Calculated properties

Compound & Symmetry & Method & Largest on-site spin moment (sphere-integrated) [μ_B] \\
\hline
Co$_{12}$Ca$_2$Si$_7$ & P$\bar{6}$, no. 174 & DFT-r2SCAN & 1.22 \\